Computed values

[r²SCAN] Mg4TaPN6 (Cm): E_form = -1.16 eV/atom
[GGA-PBEsol] SrGaB2O6 (R-3): E_form = -2.30 eV/atom
[GGA-PBEsol] Sc₃Al (I4/mmm): E_form = -0.22 eV/atom
[GGA-PBEsol] RbYSe₂ (R3m): E_form = -1.74 eV/atom
[GGA-PBEsol] SrBaAsCl (R3m): E_form = -1.71 eV/atom
[r²SCAN] rock-salt germanium(II) sulfide (Fm3̄m): E_form = -0.16 eV/atom; vs observed: GeS (orthorhombic, Pnma): formation enthalpy = -69 kJ/mol, or -0.358 eV/atom
[RPA@r²SCAN] potassium metaaluminate (P3̄m1): E_form = -2.64 eV/atom; vs observed: KAlO2 (Pbca): formation enthalpy = -1141 kJ/mol (298 K)
[LDA] elpasolite Cs₂KAlF₆: E_form = -3.43 eV/atom
[HSE] CoPdAu2In (P3m1) (remark: not the ground state): E_form = -0.23 eV/atom
[GGA-PBEsol] HfZr2MoN4 (I4/mmm): E_form = -1.50 eV/atom
[GGA-PBEsol] CsRbHgGeSe₄ (I4̄): E_form = -0.68 eV/atom
[GGA-PBEsol] TaTiPd₂ (P4mm): E_form = -0.48 eV/atom
[PET-OMAD-S (machine-learned potential)] Cu₃In₂ (C2/m) (remark: doubtful: it relaxed to a cell whose proportions differ from the given one's by over 8%): E_form = 0.09 eV/atom
[HSE] MgCd₃O₄ (I4/mmm) (remark: doubtful: it includes the strain energy of another functional's geometry): E_form = -1.43 eV/atom
[PET-OMat-S (machine-learned potential)] ZrRuPdGa (I4̄m2): E_form = -0.62 eV/atom
[r²SCAN] Rb3OI (Pm-3m): E_form = -1.43 eV/atom
[HSE] Cs₂AuBr (R3̄m): E_form = -1.11 eV/atom
[PET-OMat-S (machine-learned potential)] Ca₂Ag₃ (Immm): E_form = -0.31 eV/atom
[LDA] Sb₃Se₂ (R3̄m): E_form = -0.12 eV/atom
[PET-MAD-S 1.6 (machine-learned potential)] Ga₃AlAsSb₃ (Pmm2): E_form = -0.30 eV/atom
[HSE06+D3(BJ)] indium(II) selenide (I4/mmm) (remark: doubtful: it includes the strain energy of another functional's geometry): E_form = -0.58 eV/atom; vs observed: InSe (phase not stated): formation enthalpy = -28.2 kcal/mol, or -0.611 eV/atom (298 K, combustion calorimetry)
[vdW-DF] NaGeCl₃ (R3c): E_form = -1.53 eV/atom
[PET-MAD-S 1.6 (machine-learned potential)] Al₃BP₄ (Pmm2): E_form = -0.51 eV/atom
[r²SCAN+D3(BJ)-ATM] BaMg₂Bi₂O₈ (R3̄): E_form = -1.82 eV/atom